{"formula": "Sn3Pb3Si2", "sg": "P3m1", "case": "-1% uniaxial strain along [1-100]", "xc": "DFT-PBE", "average transverse strain [%]": 0.252}
{"formula": "Cs2PdI2F4", "sg": "C2/m", "case": "+0.5% uniaxial strain along [010]", "xc": "DFT-PBE", "remark": "doubtful: the cell may not be fully relaxed", "average transverse strain [%]": -0.148}
{"formula": "SnSSe", "sg": "R3m", "case": "+0.8% uniaxial strain along [1-100]", "xc": "DFT-PBEsol", "average transverse strain [%]": -0.182}
{"formula": "Ta3AlC2", "sg": "P63/mmc", "case": "-1% uniaxial strain along [1-100]", "xc": "DFT-PBE", "average transverse strain [%]": 0.229}
{"formula": "LiInO2", "sg": "I41/amd", "case": "+1% uniaxial strain along [001]", "xc": "DFT-PBEsol", "average transverse strain [%]": -0.215}
{"formula": "TiSi2TaC4", "sg": "P3m1", "case": "+3% uniaxial strain along [0001]", "xc": "DFT-PBE", "average transverse strain [%]": -0.681}
{"formula": "clinopyroxene magnesium metagermanate", "sg": "C2/c", "case": "+3.6% uniaxial strain along [001]", "xc": "DFT-PBEsol", "average transverse strain [%]": -0.812}
{"formula": "ScIn3O6", "sg": "R3", "case": "-3% uniaxial strain along [0001]", "xc": "DFT-PBEsol", "average transverse strain [%]": 0.803}
{"formula": "CdZnS2", "sg": "P-4m2", "case": "+2% uniaxial strain along [110]", "xc": "DFT (LDA)", "average transverse strain [%]": -0.790}
{"formula": "ordered Ge0.2Si0.8", "sg": "R3m", "case": "+1.5% uniaxial strain along [11-20]", "xc": "DFT-PBEsol", "average transverse strain [%]": -0.326}
{"formula": "yttrium oxyselenide", "sg": "P-3m1", "case": "+1% uniaxial strain along [0001]", "xc": "DFT-PBE", "average transverse strain [%]": -0.260}
{"formula": "AuCuSn2", "sg": "P-3m1", "case": "+2.4% uniaxial strain along [0001]", "xc": "DFT-PBEsol", "remark": "doubtful", "average transverse strain [%]": -0.797}
{"formula": "NiCu4", "sg": "R-3m", "case": "+2.4% uniaxial strain along [0001]", "xc": "DFT-PBEsol", "remark": "doubtful", "average transverse strain [%]": -0.521}
{"formula": "Pb2TiNbO6", "sg": "P4/mmm", "case": "-4.5% uniaxial strain along [110]", "xc": "DFT-PBEsol", "average transverse strain [%]": 1.600}
{"formula": "CrFeO3", "sg": "R-3", "case": "-1.2% uniaxial strain along [0001]", "xc": "DFT-PBE", "average transverse strain [%]": 0.339}
{"formula": "Pb4Sb2S5Te2", "sg": "R-3m", "case": "-0.8% uniaxial strain along [1-100]", "xc": "r2SCAN+rVV10", "average transverse strain [%]": 0.262}
{"formula": "ZrMoN2", "sg": "P-3m1", "case": "-2% uniaxial strain along [0001]", "xc": "DFT-PBEsol", "average transverse strain [%]": 0.612}
{"formula": "PtAg", "sg": "P-6m2", "case": "+0.75% uniaxial strain along [0001]", "xc": "DFT-PBEsol", "average transverse strain [%]": -0.188}
{"formula": "Ca2H3PO6", "sg": "P-62m", "case": "+3.6% uniaxial strain along [0001]", "xc": "DFT (r2SCAN)", "average transverse strain [%]": -0.616}
{"formula": "ordered K0.5Li0.5BiO3", "sg": "R32", "case": "-3% uniaxial strain along [1-100]", "xc": "DFT-PBEsol", "average transverse strain [%]": 0.858}
{"formula": "CaMgCuS3", "sg": "P-6", "case": "+3% uniaxial strain along [0001]", "xc": "DFT-PBE", "average transverse strain [%]": -0.430}
{"formula": "V2GaN MAX phase", "case": "-1% uniaxial strain along [0001]", "xc": "DFT-PBE", "average transverse strain [%]": 0.380}
{"formula": "Zr3Ta5C8", "sg": "R-3m", "case": "-0.8% uniaxial strain along [0001]", "xc": "DFT-PBEsol", "average transverse strain [%]": 0.208}
{"formula": "Ba2NdSbO6", "sg": "R-3", "case": "-2.4% uniaxial strain along [0001]", "xc": "DFT-PBEsol", "average transverse strain [%]": 0.698}